Computed values

[r2SCAN meta-GGA] Si in Fd-3m, interstitial Fe at the 90° Shockley partial, Burgers vector 1/6⟨112⟩, line along ⟨110⟩, glide plane (111), core structure: glide set, with the single-period reconstruction, one defect per 15.4 Å of line (remark: this method missed its lab check; for the charge and state that HSE06 prefers; the clean core has a lower form, which was corrected for): defect–dislocation binding energy at E_F = E_V + 0.08 eV, positive for attraction = 0.36 eV, defect–dislocation binding energy at E_F = E_V + 0.59 eV, positive for attraction = 0.43 eV
[r2SCAN meta-GGA] SiC in F-43m, P on Si's site at the perfect screw dislocation, Burgers vector 1/2⟨110⟩, line along ⟨110⟩, core structure: glide set, reconstructed with a double period, one defect per 12.3 Å of line (remark: this method missed its lab check in Si): defect–dislocation binding energy for q = +1, positive for attraction = 0.54 eV